{"compound": "otherwise bare Si(001)-(2×1)", "system": "reaction Si2H5* → SiH2* + SiH3* (decomposition of an adsorbed fragment; the group's SiH3 moves to a surface Si atom that is three or more bonds from its site, and its Si atom bonds to a surface Si atom that is bonded to its site) at neighbouring atoms of two dimers in one row (Si-Si2H5 and Si-H), A = 2.36 nm² per surface cell", "method": "transition-state theory on HSE06-D3(BJ)//r²SCAN+rVV10", "remark": "r2SCAN+rVV10 missed its lab check on barriers; a bare dimer is flat rather than buckled in some state; a spin crossing wasn't calculated; an unconfirmed saddle", "log10 k (k in s⁻¹) at 400 °C": 6.6, "log10 k (k in s⁻¹) at 600 °C": 8.0, "log10 k (k in s⁻¹) at 800 °C": 8.9, "log10 k (k in s⁻¹) at 1000 °C": 9.5}